PBEsol gives the band of the bend of OH bonded to Si (the lower in wavenumber of 2 such; 2 modes per cell) at the reacting site after the step O-H* + SiMe3(OEt) → O-SiMe2(OEt)* + CH4 on amorphous SiO<sub>2</sub> surface model (OH coverage = 4.1 nm⁻²) (1.5 nm² cell) (remark: not checked against measurements; one small patch, and a learned potential made the glass; the product may have lower forms; rough, from few k-points) an IR band intensity per simulation cell (sum over both field directions parallel to the surface) of 21 km/mol.

PBEsol gives the band of the antisymmetric N-H stretch of hydrogen-bonded NH2 bonded to Si (one mode per cell) at the reacting site after the step N-H* + SiMe3(NMe2) → N-SiMe3* + HNMe2 on amorphous Si3N4 with 4.3 NH2 and 4.3 NH per nm² (1.2 nm² cell) (remark: not checked against measurements; one small patch, and a learned potential made the glass; the product may have lower forms) an IR intensity per cell with the field normal to the surface of 2.1 km/mol.

r2SCAN+rVV10 predicts that the band of the symmetric Mo-O stretch of O bonded to Mo (one mode per cell) at the reacting site before the step O-H* + O-MoO2Cl* → (O)2MoO2* + HCl (earlier: MoO2Cl2 binds at O-H and loses Cl as HCl) on Si(100)-(2×1) surface made up of H–Si–Si–OH dimers with all OH groups on one side of the row (1.2 nm² cell) (remark: not checked against measurements) has an IR intensity per cell with the field normal to the surface of 17 km/mol.